DFT results

1T-HfS2 monolayer, free-standing, with adjacent upper-face and lower-face S vacancies at minimum separation and one Ag atom; HSE06+rVV10 on r²SCAN+rVV10 geometries (remark: the same calculation in r2SCAN+rVV10 missed its lab check); E_sheet + E_free atom − E_sheet+atom at the most stable site: 2.94 eV; ETS (through-sheet penetration, free atom = 0): -1.31 eV; relative energy of the deepest site (zero: adatom on pristine sheet): -1.61 eV; energy of the penetration transition state referenced to the adatom on the pristine sheet: 0.03 eV
Cu [Fm-3m], Ta-N pair (Ta on Cu's site and interstitial N), 108-site supercell; PBEsol on rescaled r²SCAN geometries (remark: not checked against measurements); binding energy (most stable structure identified, positive for attraction and negative for repulsion): 1.289 eV
one nickel atom on free-standing monolayer 1H-MoS2 with oxygen in place of one sulfur of the upper face; HSE06+rVV10 on r²SCAN+rVV10 geometries (remark: the same calculation in r2SCAN+rVV10 missed its lab check); E_sheet + E_free atom − E_sheet+atom at the most stable site: 2.30 eV; ETS (through-sheet penetration, free atom = 0): 1.83 eV; relative energy of the deepest site (zero: adatom on pristine sheet): 0.01 eV; energy of the penetration transition state referenced to the adatom on the pristine sheet: 4.14 eV
single Re atom on freestanding pristine monolayer 1H-NbS2; RPBE on rev-vdW-DF2 geometries (remark: the same calculation in r2SCAN+rVV10 missed its lab check; a second code binds it more weakly); E_sheet + E_free atom − E_sheet+atom at the most stable site: 5.61 eV; ETS (through-sheet penetration, free atom = 0): -2.86 eV
one ruthenium atom on free-standing monolayer 1H-TaS2 with oxygen in place of one sulfur of the upper face; r²SCAN+rVV10 on rev-vdW-DF2 geometries (remark: this method missed its lab check; noisy, as this method makes the sheet falsely magnetic); E_sheet + E_free atom − E_sheet+atom at the most stable site: 5.91 eV; ETS (through-sheet penetration, free atom = 0): -2.17 eV; relative energy of the deepest site (zero: adatom on pristine sheet): -1.48 eV; energy of the penetration transition state referenced to the adatom on the pristine sheet: 2.27 eV
individual Cr atom on a free-standing 1H-MoSe2 membrane with a single-atom Mo vacancy; HSE06+rVV10 on r²SCAN+rVV10 geometries (remark: the same calculation in r2SCAN+rVV10 missed its lab check); E_sheet + E_free atom − E_sheet+atom at the most stable site: 8.48 eV; relative energy of the deepest site (zero: adatom on pristine sheet): -7.45 eV
one Mn atom on free-standing monolayer h-BN with a divacancy; rev-vdW-DF2 on r²SCAN+rVV10 geometries (remark: the same calculation in r2SCAN+rVV10 missed its lab check); E_sheet + E_free atom − E_sheet+atom at the most stable site: 6.75 eV; ETS (through-sheet penetration, free atom = 0): -6.67 eV; relative energy of the deepest site (zero: adatom on pristine sheet): -6.59 eV; energy of the penetration transition state referenced to the adatom on the pristine sheet: -6.51 eV
single Mo atom on unsupported single-vacancy (SV) graphene, one C removed and the 3 vacancy-edge atoms exchanged for N; r²SCAN+rVV10 (remark: this method missed its lab check); E_sheet + E_free atom − E_sheet+atom at the most stable site: 4.02 eV; ETS (through-sheet penetration, free atom = 0): -1.41 eV; most favorable site energy measured from bulk molybdenum: 1.97 eV; energy at the through-sheet saddle point with respect to bulk molybdenum: 4.58 eV; relative energy of the deepest site (zero: adatom on pristine sheet): -3.72 eV; energy of the penetration transition state referenced to the adatom on the pristine sheet: -1.12 eV
single Ni atom on a freestanding h-BN sheet, one layer thick, with a divacancy; rev-vdW-DF2 on r²SCAN+rVV10 geometries (remark: the same calculation in r2SCAN+rVV10 missed its lab check); E_sheet + E_free atom − E_sheet+atom at the most stable site: 7.26 eV; ETS (through-sheet penetration, free atom = 0): -6.99 eV; relative energy of the deepest site (zero: adatom on pristine sheet): -6.15 eV; energy of the penetration transition state referenced to the adatom on the pristine sheet: -5.88 eV
cubic Al [No. 225], interstitial-interstitial N–O complex, 108-site supercell, 3.24 Å apart, sharing no host neighbours, N beside 4 Al, O beside 4 Al; PBEsol on rescaled r²SCAN geometries (remark: not checked against measurements; takes r2SCAN's k-mesh correction, which is too large for this functional; the interaction reaches far, so further shells and periodic images may matter); pair binding energy (positive when binding is favorable): 0.095 eV
Ir [Fm-3m], Al-O pair (Al on Ir's site and O off-centre on a vacant Ir site), 108-site supercell, 1.79 Å apart, on lattice sites 2.72 Å apart, sharing no host neighbours, O beside 2 Ir; RPBE on rescaled r²SCAN geometries (remark: the same calculation in r2SCAN missed its lab check on indium's pairs in Cu and Ag; may include binding to the vacancy beside O); pair binding energy (positive when binding is favorable): 0.867 eV
one copper atom on free-standing monolayer 1H-TaS2 with oxygen in place of one sulfur of the upper face; RPBE on rev-vdW-DF2 geometries (remark: the same calculation in r2SCAN+rVV10 missed its lab check); E_sheet + E_free atom − E_sheet+atom at the most stable site: 2.52 eV; ETS (through-sheet penetration, free atom = 0): 0.48 eV; relative energy of the deepest site (zero: adatom on pristine sheet): -0.07 eV; energy of the penetration transition state referenced to the adatom on the pristine sheet: 2.94 eV
CuAl2 [I4/mcm], H-N pair (interstitial H and interstitial N), θ phase structure, 96-site supercell, 2.94 Å apart, sharing no host neighbours, H beside 2 Al, N beside 4 Al; RPBE on rescaled r²SCAN geometries (remark: not checked against measurements); pair binding energy (positive when binding is favorable): 0.061 eV
1T-ZrS2 monolayer, free-standing, with adjacent upper-face and lower-face S vacancies at minimum separation and one In atom; rev-vdW-DF2 on r²SCAN+rVV10 geometries (remark: the same calculation in r2SCAN+rVV10 missed its lab check; the empty opening is metastable); E_sheet + E_free atom − E_sheet+atom at the most stable site: 2.24 eV; ETS (through-sheet penetration, free atom = 0): -0.89 eV; relative energy of the deepest site (zero: adatom on pristine sheet): 0.25 eV; energy of the penetration transition state referenced to the adatom on the pristine sheet: 1.59 eV
one W adatom on unsupported graphene with a four-atom hole (a C and its three first neighbours) whose 6 dangling bonds are each passivated by one H; HSE06+rVV10 on r²SCAN+rVV10 geometries (remark: the same calculation in r2SCAN+rVV10 missed its lab check; a lower state that displaces an atom of the sheet isn't counted); E_sheet + E_free atom − E_sheet+atom at the most stable site: 2.47 eV; relative energy of the deepest site (zero: adatom on pristine sheet): -1.92 eV
one W atom on suspended single-layer 1H-MoSe2 with a vacancy cluster of one Mo plus three nearest-neighbour Se atoms, cut from the top face; rev-vdW-DF2 on r²SCAN+rVV10 geometries (remark: the same calculation in r2SCAN+rVV10 missed its lab check); E_sheet + E_free atom − E_sheet+atom at the most stable site: 8.84 eV; ETS (through-sheet penetration, free atom = 0): -6.31 eV; relative energy of the deepest site (zero: adatom on pristine sheet): -7.10 eV; energy of the penetration transition state referenced to the adatom on the pristine sheet: -4.57 eV
single Cu atom on unsupported single-vacancy (SV) graphene, one C removed and the 3 vacancy-edge atoms exchanged for N; rev-vdW-DF2 on r²SCAN+rVV10 geometries (remark: the same calculation in r2SCAN+rVV10 missed its lab check); E_sheet + E_free atom − E_sheet+atom at the most stable site: 3.26 eV; ETS (through-sheet penetration, free atom = 0): -2.05 eV; relative energy of the deepest site (zero: adatom on pristine sheet): -2.87 eV; energy of the penetration transition state referenced to the adatom on the pristine sheet: -1.67 eV
one Ca atom on free-standing pristine monolayer 1T-PtS2; RPBE on r²SCAN+rVV10 geometries (remark: the same calculation in r2SCAN+rVV10 missed its lab check); E_sheet + E_free atom − E_sheet+atom at the most stable site: 2.27 eV; ETS (through-sheet penetration, free atom = 0): 0.89 eV
isolated Au atom on defective free-standing ML 1H-MoSe2 (one V_Se, upper Se sublayer); HSE06+rVV10 on r²SCAN+rVV10 geometries (remark: the same calculation in r2SCAN+rVV10 missed its lab check); E_sheet + E_free atom − E_sheet+atom at the most stable site: 3.47 eV; ETS (through-sheet penetration, free atom = 0): 1.85 eV; relative energy of the deepest site (zero: adatom on pristine sheet): -2.58 eV; energy of the penetration transition state referenced to the adatom on the pristine sheet: 2.74 eV
one Ag atom on free-standing graphene with a single C vacancy, at 4% biaxial tension; RPBE on r²SCAN+rVV10 geometries (remark: the same calculation in r2SCAN+rVV10 missed its lab check); E_sheet + E_free atom − E_sheet+atom at the most stable site: 1.89 eV; ETS (through-sheet penetration, free atom = 0): 0.03 eV; relative energy of the deepest site (zero: adatom on pristine sheet): -2.15 eV; energy of the penetration transition state referenced to the adatom on the pristine sheet: -0.24 eV
one V atom on free-standing monolayer 1H-MoSe2 with two Se vacancies, one in each face and as close as they can be; RPBE on r²SCAN+rVV10 geometries (remark: the same calculation in r2SCAN+rVV10 missed its lab check); E_sheet + E_free atom − E_sheet+atom at the most stable site: 3.37 eV; ETS (through-sheet penetration, free atom = 0): -1.78 eV; relative energy of the deepest site (zero: adatom on pristine sheet): -1.81 eV; energy of the penetration transition state referenced to the adatom on the pristine sheet: -0.23 eV
one zinc atom on an unsupported hexagonal BN monolayer with a 21.8° tilt boundary of five- and seven-membered rings, with B-B bonds; HSE06+rVV10 on r²SCAN+rVV10 geometries (remark: the same calculation in r2SCAN+rVV10 missed its lab check); E_sheet + E_free atom − E_sheet+atom at the most stable site: 0.18 eV; ETS (through-sheet penetration, free atom = 0): 4.96 eV; relative energy of the deepest site (zero: adatom on pristine sheet): -0.03 eV; energy of the penetration transition state referenced to the adatom on the pristine sheet: 5.10 eV
single Li atom on freestanding pristine monolayer 1H-MoS2; r²SCAN+rVV10 (remark: this method missed its lab check); E_sheet + E_free atom − E_sheet+atom at the most stable site: 1.90 eV; ETS (through-sheet penetration, free atom = 0): 2.36 eV; most favorable site energy measured from bulk lithium: -0.28 eV; energy at the through-sheet saddle point with respect to bulk lithium: 3.98 eV
single Se atom on a pristine freestanding hexagonal SiO2 bilayer; RPBE-D3(0) on r²SCAN+rVV10 geometries (remark: barely checked against measurements); E_bind at the global-minimum site (free-atom reference, bound states positive): 0.17 eV